SevenNet-0 (machine-learned potential) gives rhombohedral ordered Mg0.5Zn0.5O in R3m a heat of formation of -2.06 eV per atom.

HISS gives monoclinic Pb3ZnSSe3 in Cm (in the Pb3CdSSe3 lattice) a calculated direct band gap of 1.296 eV.